DFT results

According to r2SCAN, LaMg3Ni2 (C2/m) has an absorptive part of the interband relative permittivity at 3 eV of 10 and an absorptive part of the interband relative permittivity at 5 eV of 3.7. At the r2SCAN level, ScNiZn5 (No. 123) shows an absorptive part of the interband relative permittivity at 3 eV of 11 and an absorptive part of the interband relative permittivity at 5 eV of 6.7.